Calculated properties

Within r²SCAN, VCu₃Se₂Te₂ [R3m, rhombohedral] is found to have an orientationally averaged effective hole mass (harmonic average) of 0.511 m₀ and a relative energy vs. Cmm2 ordering of 4.369 meV atom⁻¹.
Zn₈SeTe₇ [Pmm2, orthorhombic] was studied in LDA, where its orientationally averaged effective hole mass (harmonic average) equals 0.172 m₀ and its median photon energy of the optical transitions equals 4.273 eV.
Within r2SCAN+rVV10, pyrite-type SiN₂ (-1.2% axial strain in the [001] direction) (remark: doubtful) is found to have an orientationally averaged effective hole mass (harmonic average) of 0.709 m₀.
Within LDA, TaKN₂ [Fd3̄m, cubic] (remark: doubtful) is found to have an orientationally averaged effective hole mass (harmonic average) of 0.497 m₀.
Zn₅MgS₆ [P3m1, trigonal] was studied in GLLB-SC, where its orientationally averaged effective hole mass (harmonic average) equals 0.563 m₀.
Within PBEsol+D3, H₅AsCl₂ [Imm2, orthorhombic] (remark: doubtful) is found to have an orientationally averaged effective hole mass (harmonic average) of 1.326 m₀.
Within r²SCAN, Rb₃SbSeTe₃ [R3m, rhombohedral] is found to have an orientationally averaged effective hole mass (harmonic average) of 1.091 m₀, a single-crystal elastic constant C11 of 15.80 GPa, a single-crystal elastic constant C12 of 8.90 GPa, a single-crystal elastic constant C13 of 7.84 GPa and a single-crystal elastic constant C33 of 22.22 GPa.
Br3F [Cmc21] was studied in r²SCAN, where its orientationally averaged effective hole mass (harmonic average) equals 3.346 m₀.
MgSnPbTe₃ [Imm2, orthorhombic] was studied in r²SCAN (remark: doubtful: the gap is so narrow that the bands may be inverted), where its orientationally averaged effective hole mass (harmonic average) equals 0.137 m₀.
Sn₂SeTe [Cm, monoclinic] (-1% axial strain in the [100] direction) was studied in MS0, where its orientationally averaged effective hole mass (harmonic average) equals 0.137 m₀.
Within optB88-vdW, CH₄ [I4̄3m, cubic] (under 1 GPa pressure) (remark: doubtful) is found to have an orientationally averaged effective hole mass (harmonic average) of 1.408 m₀.
Within r²SCAN, Tl₃SeO₃F₃ [R3m, rhombohedral] (remark: doubtful) is found to have an orientationally averaged effective hole mass (harmonic average) of 2.259 m₀.
C₄H₁₅B₁₁Br₆Sn [P1̄, triclinic] was studied in PBEsol+D3 (remark: doubtful), where its orientationally averaged effective hole mass (harmonic average) equals 2.889 m₀.
ZrBaO₃ [P2₁/m, monoclinic] was studied in GLLB-SC (remark: doubtful), where its orientationally averaged effective hole mass (harmonic average) equals 9.012 m₀.
HgZn5Te6 [P3m1] was studied in r²SCAN, where its orientationally averaged effective hole mass (harmonic average) equals 0.264 m₀.
Within TASK, C₆H₁₆Al₂Cl₄N₂ [P1̄, triclinic] (under 1.5 GPa pressure) is found to have an orientationally averaged effective hole mass (harmonic average) of 2.893 m₀.